Simulation summary

crystal; symmetry; system; theory; remark; result
As3Se2; R-3m; -; r²SCAN+rVV10; -; "calculated density 5.66 g/cm^3; energy relative to competing phases 70 meV/atom; cohesive energy 2.94 eV atom⁻¹; Fermi-level density of states 0.41 per eV per atom"
ZrRuTe; F-43m; (110) surface; DFT-r2SCAN; -; γ_surf 1.40 J/m²
Cu6GeAs; Fm-3m; -; DFT-r2SCAN; -; "Allen-Dynes logarithmic average frequency ω_ln calculated with the r2SCAN functional 14.2 meV; λ_L (clean limit, r2SCAN) 31 nm; ξ_clean (r²SCAN) 3595 nm; λ_ep⟨(ħω)²⟩ with the r²SCAN functional 101 meV²"
AlSi2C2N; P3m1; -; DFT-HSE06; -; calculated band gap 2.44 eV
KPb4LaSe6; I41/amd; (100) facet; r²SCAN+rVV10; -; E_vac − E_VBM 4.54 eV
magnesium zirconium trioxide; R3c; -; r²SCAN, at 300 K with vibrations; -; mean atomic volume at room temperature (r²SCAN, lattice vibrations included) 11.63 Å³ per atom
Li2V2SeS3; Pmc21; -; r²SCAN+rVV10; -; compression modulus 63 GPa
Bi3IrO7; Cmcm; (121) facet; DFT-r2SCAN; perhaps lowered by a distortion; γ_surf 0.64 J/m²
La2Mg; I4/mmm; (101) facet; DFT-r2SCAN; -; γ_surf 0.86 J/m²
bismuth scandium oxide; R3c; -; r²SCAN+rVV10; -; "m_h* along the heaviest direction 3.82 m₀; splitting between the top two valence bands at the VBM 0.14 eV; smallest energy separation to the next band among states near the valence band maximum 0.00 eV; magnitude of the exchange splitting of the valence band edge 0.00 eV"
YTaRu4SnGe; P4/mmm; -; DFT-r2SCAN; -; E_form -0.44 eV atom⁻¹
Ag3Au3Ta2Te8; R3m; (0001) facet; r²SCAN+rVV10; may be polar; γ_surf 0.57 J/m²
CuWO4; P21/c; -; r²SCAN+U; -; "G 16 GPa; modulus of elasticity 40 GPa"
BaZnBr4; Pnna; temperature: 300; DFT-HSE06; -; "κ_L along the highest-κ_L direction (BTE, HSE06, 300 K) 0.54 W/(m K); isotropic average of κ_l at room temperature in the absence of isotopic disorder (HSE06 Boltzmann transport calculation) 0.45 W/(m K); fraction of the scattering of heat-carrying phonons arising from four-phonon (4ph) processes in an HSE06 Boltzmann transport calculation at room temperature 17.0 %; phonon MFP at 50% of cumulative κ_L at room temperature from the HSE06 Boltzmann transport equation 10.6 nm; lattice thermal conductivity κ_a at room temperature (Boltzmann transport, HSE06 hybrid functional) 0.54 W/(m K); b-axis lattice thermal conductivity at room temperature (HSE06, phonon BTE) 0.48 W/(m K)"
VNi2Ga2; P-3m1; -; DFT-PBEsol; -; E_form -0.21 eV atom⁻¹
spinel cadmium indium selenide; -; (210) facet; r²SCAN+rVV10; -; γ_surf 0.58 J/m²
ordered Ge0.25Si0.75C; Pmn21; -; DFT-HSE06; -; calculated minimum direct band gap 3.49 eV
Rb2ZnAlAs2I; I-4m2; temperature: 300; DFT-r2SCAN; -; "largest eigenvalue of κ_lat (r2SCAN, phonon BTE, T = 300 K) 1.96 W/(m K); r2SCAN-BTE orientationally averaged lattice thermal conductivity at room temperature in the isotopically pure limit 1.52 W/(m K); Γ_4ph/Γ_total of heat-carrying phonons at room temperature (r2SCAN, BTE) 22.2 %; r2SCAN BTE mean free path Λ_50 at 50% thermal conductivity accumulation at room temperature 7.4 nm; κ_ph,a (300 K, r2SCAN BTE) 1.96 W/(m K); κ_L along b at room temperature (r2SCAN, phonon BTE) 1.96 W/(m K)"
Ti(TeO3)2; P21/c; gap: G0W0; the Bethe-Salpeter equation (on r²SCAN's bands, from G0W0's gap); -; calculated energy of the lowest optically active exciton (with E_g from G0W0) 4.22 eV
BiSiS3; R-3; (0001) surface; r²SCAN+rVV10; -; E_vac − E_VBM 6.09 eV
antiperovskite Lu3InN; Pm-3m; spin-orbit: if heavy; the bands' velocities (r²SCAN, with PBEsol's spin-orbit correction); -; plasma energy ħω_p (r2SCAN) 3.35 eV
Na3BaCa3; P-6m2; -; DFT-r2SCAN; -; compression modulus 12 GPa
spinel mercury thioindate; -; -; r²SCAN+rVV10; -; "G 22 GPa; modulus of elasticity 61 GPa"
La3Ru8B6; Fmmm; -; DFT-r2SCAN; -; E_form -0.48 eV atom⁻¹